compound, space group, case, experimental value, functional, remark, result
C10H8Cl2F2N2Pt, #2, at 1 GPa, -, rVV10, doubtful, directionally averaged hole effective mass (harmonic mean) 6.593 m_e
CdZn5STe3Se2, Pm, -, -, DFT (LDA), -, directionally averaged hole effective mass (harmonic mean) 0.207 m_e
mercuric oxide, #154, "+1.5% biaxial strain in the (10-10) plane, other dimensions held", -, HSE06+D3, doubtful, directionally averaged hole effective mass (harmonic mean) 1.747 m_e
Ba2ZnO3, Immm, -1% uniaxial strain along [100], -, DFT-HSE06, doubtful, directionally averaged hole effective mass (harmonic mean) 1.550 m_e
MgLiCuSnSTe3, #1, -, -, rSCAN, -, directionally averaged hole effective mass (harmonic mean) 0.469 m_e
ZnGa2SSe3, #1, -, -, TASK, -, directionally averaged hole effective mass (harmonic mean) 0.457 m_e
CsGeBiI6, #162, -, -, TASK, -, directionally averaged hole effective mass (harmonic mean) 1.896 m_e
C5H5BrClN, Pca21, at 2 GPa, -, HISS, doubtful, directionally averaged hole effective mass (harmonic mean) 3.373 m_e
Al5Ga3N8, C222, -1.5% uniaxial strain along [100], -, mBJ, doubtful, directionally averaged hole effective mass (harmonic mean) 0.609 m_e
LuTaO4, Cmc21, +2% uniaxial strain along [001], -, LAK, -, directionally averaged hole effective mass (harmonic mean) 1.963 m_e
RbTaP2O8, #12, +1.5% uniaxial strain along [001], -, DFT-PBEsol, doubtful, directionally averaged hole effective mass (harmonic mean) 3.316 m_e
LuInO3, #161, -, -, DFT-r2SCAN, doubtful, directionally averaged hole effective mass (harmonic mean) 1.910 m_e
MgBeZn4S6, #8, -1% uniaxial strain along [100], -, DFT-r2SCAN, -, "directionally averaged hole effective mass (harmonic mean) 0.645 m_e; elastic strain energy 0.617 meV/atom; uniaxial stress (+ tensile, − compressive) -0.956 GPa"
carbon disulfide, #136, -, -, DFT (LDA), doubtful, directionally averaged hole effective mass (harmonic mean) 0.933 m_e
C4H12F4O2Se2Sn2, #2, +1.2% uniaxial strain along [100], -, PBEsol+D3(BJ), doubtful: the cell may not be fully relaxed, directionally averaged hole effective mass (harmonic mean) 2.518 m_e
CsCl-type barium oxide, #221, -, -, mTASK, -, directionally averaged hole effective mass (harmonic mean) 1.001 m_e
ZrSO, #62, -, -, optB86b-vdW, -, directionally averaged hole effective mass (harmonic mean) 0.790 m_e
delafossite LaCuO2, #166, "+1.6% biaxial strain in the (10-10) plane, other dimensions held", -, DFT-r2SCAN, doubtful, directionally averaged hole effective mass (harmonic mean) 2.112 m_e
C6H3Cl2NO2, #11, at 4 GPa, -, r2SCAN+D4, doubtful, directionally averaged hole effective mass (harmonic mean) 3.370 m_e
r-boron nitride, #160, at 1.5 GPa, -, DFT (LDA), doubtful, directionally averaged hole effective mass (harmonic mean) 0.887 m_e
K4Li2AlGaP4, #23, -, -, DFT-PBEsol, doubtful, directionally averaged hole effective mass (harmonic mean) 1.647 m_e
C8H6N2O2S4, #2, at 1 GPa, -, r2SCAN+rVV10, -, directionally averaged hole effective mass (harmonic mean) 0.737 m_e
Be3Cd3SeTe5, P3m1, on the lattice of Be3Zn3SeTe5, -, DFT (LDA), -, directionally averaged hole effective mass (harmonic mean) 0.355 m_e
C22H8S6, #2, -, -, EV93, -, directionally averaged hole effective mass (harmonic mean) 5.314 m_e
ZnAl2HfN4, #121, -, -, DFT-r2SCAN, doubtful, directionally averaged hole effective mass (harmonic mean) 2.154 m_e
In7P4As3, #160, R3m order with 29% unlike pairs, -, DFT-r2SCAN, -, directionally averaged hole effective mass (harmonic mean) 0.117 m_e
LaAlSiO, P63mc, at 5 GPa, -, mTASK, -, directionally averaged hole effective mass (harmonic mean) 0.776 m_e
InAl4P2As3, I-4m2, -, -, optB86b-vdW, -, directionally averaged hole effective mass (harmonic mean) 0.261 m_e
CsGeO6Cl, #149, +0.8% uniaxial strain along [11-20], -, DFT-PBEsol, doubtful, directionally averaged hole effective mass (harmonic mean) 5.366 m_e
LiScPb2O6, R3, -, -, DFT-r2SCAN, doubtful, directionally averaged hole effective mass (harmonic mean) 2.731 m_e
lead sulfide, #186, +1% biaxial strain in the (0001) plane, unstrained PbS (Fm-3m): hole mass 0.1 m_e, r2SCAN-L, -, directionally averaged hole effective mass (harmonic mean) 0.475 m_e
C26H10F2N4S2, P-1, at 2 GPa, -, HLE17, -, directionally averaged hole effective mass (harmonic mean) 1.635 m_e